r2SCAN ΔSCF on r2SCAN+rVV10 geometries gives a Ga atom (in CH3Ga; bonded to C, and to 2 N and Ga of the surface) of reacted GaMe3 (split into CH3Ga (on Ga and N) and 2 × CH3 (on Ga)) on clean GaN(10-10) slab (adsorbed at an areal density of 1.01/nm²) (remark: its lab check passed, but had no case like this; its calibration, in a metal, may not carry over; other products may be lower) an EB(Ga 2p3/2) (adsorbate-free surface E_vac = 0, calibrated to one experimental line) of 1123.12 eV.